formula  method  remark  log10 of the backward rate constant in s⁻¹ (300 °C, per site at unit coverages)
Al(C2H5)3F* → Al(C2H5)2F* + C2H5* on Al/Ru-terminated RuAl(110)  harmonic transition-state theory on rev-vdW-DF2  this method missed its lab check on barriers  6.7